Computed values

Task: estimate the DD-PBE0 on HSE06 geometries result for the Ta-Ga pair (Ta<sub>Hf</sub>–Ga<sub>Hf</sub>) in ordered Hf<sub>0.5</sub>Zr<sub>0.5</sub>O<sub>2</sub> (space group Pc, no. 7) (polar orthorhombic phase, Hf and Zr in alternate (001) planes, charge -1, spin 1/2, about C1 symmetry, nucleus: Zr with 7 O at 2.08 to 2.29 Å, 3.39 Å from the atom with the most spin) (remark: not checked against measurements).
Answer: e²qQ/h (⁹¹Zr) 28.2 MHz

Q: What does r2SCAN on HSE06 geometries give for Y on Zr's site next to a vacancy of O in monoclinic ZrO2 (space group P21/c) (charge 0, spin 1/2, on the O site with 3 Zr at a mean 2.09 Å, about C1 symmetry, nucleus: Zr with 6 O at 2.04 to 2.26 Å, with the most spin) (remark: not checked against measurements)?
A: The e²qQ/h (⁹¹Zr) is -51.0 MHz.

Q: What does r2SCAN on HSE06 geometries give for Y on Zr's site next to a vacancy of O in ZrSiO4 (space group I41/amd) (charge 0, spin 1/2, about Cs symmetry, nucleus: Zr with 8 O at 2.11 to 2.28 Å, 3.66 Å from the atom with the most spin) (remark: this charge is never the stable one)?
A: The e²qQ/h (⁹¹Zr) is 23.0 MHz and the Voronoi spin population of the atom is 0.012 electrons.